[transition-state theory on rev-vdW-DF2//r²SCAN+rVV10] clean W(110), tetrakis(ethylmethylamido)hafnium adsorbed on a full inhibitor layer of aniline (bound by aniline → C6H6N* + ½ H2; 2.0 per nm²), surface cell area 1.48 nm² (remark: not checked against measurements; with estimated vibrations): activation energy of non-dissociative desorption at 250 °C (Arrhenius) = 0.87 eV, log10(k_des/s⁻¹) for molecular desorption at 150 °C = 10.0, log10(k_des/s⁻¹) for molecular desorption at 250 °C = 12.1
[transition-state theory on optB88-vdW//r²SCAN+rVV10] methylated amorphous SiO2 (a model of SiOCH), with 2.8 Si-CH3 and 1.4 OH per nm², acetic acid adsorbed, 1.45 nm² cell (remark: not checked against measurements; a lower, reacted state exists; one patch of a glass that a learned potential made; the slab may have a lower form): activation energy of non-dissociative desorption at 250 °C (Arrhenius) = 0.85 eV, log10(k_des/s⁻¹) for molecular desorption at 150 °C = 7.0, log10(k_des/s⁻¹) for molecular desorption at 250 °C = 8.9, log10(k_des/s⁻¹) for molecular desorption at 350 °C = 10.2, log10(k_des/s⁻¹) for molecular desorption at 450 °C = 11.1
[transition-state theory on r²SCAN+rVV10] clean Ru(0001), dichlorobis(cyclopentadienyl)hafnium adsorbed on a full inhibitor layer of (dimethylamino)trimethylsilane (bound by SiMe3(NMe2) → SiC5H14N* + ½ H2; 1.9 per nm²), less one molecule per cell,, surface cell area 1.57 nm² (remark: not checked against measurements; with estimated vibrations): activation energy of non-dissociative desorption at 250 °C (Arrhenius) = 1.91 eV, log10 of the desorption prefactor of the molecularly adsorbed species in s⁻¹ at 250 °C = 19.2, log10(k_des/s⁻¹) for molecular desorption at 150 °C = -3.6, log10(k_des/s⁻¹) for molecular desorption at 250 °C = 0.8, log10(k_des/s⁻¹) for molecular desorption at 350 °C = 3.7
[transition-state theory on HSE06-D3(BJ)//r²SCAN+rVV10] amorphous HfO2 with 6.7 OH/nm², (2,4-dimethylpentadienyl)(ethylcyclopentadienyl)ruthenium adsorbed, surface cell area 1.19 nm² (remark: not checked against measurements; one patch of a glass that a learned potential made): activation energy of non-dissociative desorption at 250 °C (Arrhenius) = 1.51 eV, log10(k_des/s⁻¹) for molecular desorption at 150 °C = 0.0, log10(k_des/s⁻¹) for molecular desorption at 250 °C = 3.5, log10(k_des/s⁻¹) for molecular desorption at 350 °C = 5.8, log10(k_des/s⁻¹) for molecular desorption at 450 °C = 7.5
[transition-state theory on HSE06-D3(BJ)//r²SCAN+rVV10] amorphous Si3N4 with 4.3 NH2 and 4.3 NH per nm², RuO4 adsorbed on a full inhibitor layer of benzotriazole (bound by benzotriazole + NH2* → C6H4N3* + NH3; 3.4 per nm²), less one molecule per cell,, 1.16 nm² cell (remark: not checked against measurements; one patch of a glass that a learned potential made; the slab has a lower form; with estimated vibrations): activation energy of non-dissociative desorption at 250 °C (Arrhenius) = 0.57 eV, log10(k_des/s⁻¹) for molecular desorption at 150 °C = 8.6, log10(k_des/s⁻¹) for molecular desorption at 250 °C = 10.0, log10(k_des/s⁻¹) for molecular desorption at 350 °C = 10.8
[transition-state theory on rev-vdW-DF2//r²SCAN+rVV10] bare Mo(110), MoO2Cl2 adsorbed on a full inhibitor layer of ethanethiol (bound by EtSH → C2H5S* + ½ H2; 5.9 per nm²), 1.54 nm² cell (remark: not checked against measurements; it binds more strongly between the inhibitors; the adsorbed precursor is ionized, so this holds only at about one per cell; with estimated vibrations): activation energy of non-dissociative desorption at 400 °C (Arrhenius) = 0.91 eV, log10(k_des/s⁻¹) for molecular desorption at 250 °C = 7.6, log10(k_des/s⁻¹) for molecular desorption at 400 °C = 9.6, log10(k_des/s⁻¹) for molecular desorption at 550 °C = 10.8
[transition-state theory on r²SCAN+rVV10] bare TiN(100), bis(ethylcyclopentadienyl)ruthenium adsorbed on a full inhibitor layer of 3-hexyne (bound by hexyne → C6H9* + ½ H2; 2.8 per nm²), 1.78 nm² cell (remark: not checked against measurements; its electronic state is in doubt; with estimated vibrations): activation energy of non-dissociative desorption at 250 °C (Arrhenius) = 0.65 eV, log10 of the desorption prefactor of the molecularly adsorbed species in s⁻¹ at 250 °C = 18.2, log10(k_des/s⁻¹) for molecular desorption at 150 °C = 10.5, log10(k_des/s⁻¹) for molecular desorption at 250 °C = 12.0, log10(k_des/s⁻¹) for molecular desorption at 350 °C = 13.0
[transition-state theory on r²SCAN+rVV10] clean Cu(111), butyltrihydroxysilane adsorbed, surface cell area 0.88 nm² (remark: crowded by its periodic images): activation energy of non-dissociative desorption at 250 °C (Arrhenius) = 1.06 eV, log10 of the desorption prefactor of the molecularly adsorbed species in s⁻¹ at 250 °C = 18.1, log10(k_des/s⁻¹) for molecular desorption at 150 °C = 5.4, log10(k_des/s⁻¹) for molecular desorption at 250 °C = 7.9, log10(k_des/s⁻¹) for molecular desorption at 350 °C = 9.5, log10(k_des/s⁻¹) for molecular desorption at 450 °C = 10.7